Calculated properties

The (112) surface plane of BFe2Ni (I-4) was studied in r²SCAN, where its surface energy σ equals 2.52 J/m^2.

Within r²SCAN, the (201) surface of Ag2SnTe2S (Cmc21) (remark: perhaps lowered by a distortion) is found to have a surface energy σ of 0.26 J/m^2.

The (01-11) surface plane of CGeNbV (P-3m1) was studied in r²SCAN, where its surface energy σ equals 2.01 J/m^2.

Within r²SCAN, the (10-13) surface plane of AlTbZn (P63/mmc) is found to have a surface energy σ of 1.27 J/m^2.